Simulation summary

| Compound | Space group | Theory | Result | experiment |
|---|---|---|---|---|
| KLaNb2O7 | Amm2 | r2SCAN | density 4.73 g/cm³; energy above competing phases 46 meV/atom; cohesive energy 6.50 eV/atom | - |
| ScNiGe | Pnma | PBE | volume 16 Å³/atom | - |
| HgAu2SiSe4 | I222 | r2SCAN+rVV10 | volume 25 Å³/atom | - |
| Fe9Co4Si3 | R-3m | r2SCAN | net moment 1.7 μB/atom | - |
| SnPO4 | C2 | r2SCAN+rVV10 | density 4.33 g/cm³; energy above competing phases 37 meV/atom; cohesive energy 5.22 eV/atom | - |
| AgGaSiS4 | I-4 | HSEsol | net moment 0.0 μB/atom | - |
| Pb3Mn2Ru2O12 | P-4m2 | r2SCAN+rVV10 | net moment 0.0 μB/atom | - |
| LuGaO3 | R-3 | HSE06 | net moment 0.0 μB/atom | - |
| Rb2FeTiO4 | C2221 | r2SCAN+U | largest atomic moment 3.29 μB; magnetisation 0.00 T; lead of parallel spins over the best other order -3.5 meV per magnetic atom | - |
| BiMnS2Cl | Pnma | r2SCAN | largest atomic moment 4.35 μB; magnetisation 0.00 T; lead of parallel spins over the best other order -10 meV per magnetic atom | - |
| YScSe3 | Fdd2 | r2SCAN+rVV10 | net moment 0.0 μB/atom | - |
| BaLaMn2O6 | R32 | r2SCAN | calculated band gap 0.0 eV | - |
| MgP2N4 | I-4 | HSE06 | calculated least direct gap 6.22 eV | - |
| AgCo2CrSe4 | C2/m | r2SCAN | volume 22 Å³/atom | - |
| BiOI (bismuth oxyiodide) | R-3m | HSE06 | calculated band gap 2.4 eV | BiOI (matlockite (PbFCl type), P4/nmm): band gap = 1.89 eV (single crystal, indirect) |
| K2LiFeCl6 | I4/mcm | r2SCAN+U+rVV10 | largest atomic moment 3.97 μB; magnetisation 0.00 T; lead of parallel spins over the best other order -121 meV per magnetic atom | - |